Simulation summary

We ran r²SCAN+rVV10 on the band of the Ge-H stretch of GeH bonded to Ge and two Si (mixed with the Ge-H stretch of GeH bonded to two Ge and Si; 2 modes per cell) on Si0.5Ge0.5(100), with OH on each dimer's Si and H on its Ge, on alternate sides of the row (lateral cell size 1.2 nm²) (remark: one random arrangement of the alloy) and found that its harmonic freq. (intensity-weighted avg.) is 2036 1/cm, its Morse estimate of the anharmonic vibrational wave number is 1954 1/cm and its harmonic frequency of the deuterated isotopologue (D replacing H) is 1449 1/cm.